DFT results

## solid LiMg(hmds)3, molecular crystal, space group P-1, 2 formula units per primitive cell
r2SCAN-D4//rev-vdW-DF2 results
remark: the same calculation in rev-vdW-DF2 missed its lab check on differences between like compounds
magnitude of the static lattice energy (vibrations neglected): 128.4 kJ mol⁻¹
sublimation enthalpy at 298 K from the static energy with a −2RT correction: 123.4 kJ mol⁻¹
dispersion component (D4) of the static energy of sublimation: 98.9 kJ mol⁻¹

## solid Au(C12H27P)(C6H9) (C12H27P has SMILES CC(C)(C)P(C(C)(C)C)C(C)(C)C, C6H9 has SMILES [C-]#CC(C)(C)C), molecular crystal, space group Pna21, 4 formula units per primitive cell
PBE0-D4//rev-vdW-DF2 results
remark: the same calculation in rev-vdW-DF2 missed its lab check on differences between like compounds
magnitude of the static lattice energy (vibrations neglected): 127.7 kJ mol⁻¹
enthalpy of sublimation at 298 K: 124.3 kJ mol⁻¹
dispersion component (D4) of the static energy of sublimation: 132.8 kJ mol⁻¹

## solid Cr(CH2tBu)4 (CH2tBu has SMILES CC(C)(C)[CH2-]), molecular crystal, space group Pbca, 8 formula units per primitive cell, an ordered model of a disordered crystal
r2SCAN+rVV10//rev-vdW-DF2 results
remark: the same calculation in rev-vdW-DF2 missed its lab check on differences between like compounds
magnitude of the static lattice energy (vibrations neglected): 111.4 kJ mol⁻¹
sublimation enthalpy at 298 K from the static energy with a −2RT correction: 106.4 kJ mol⁻¹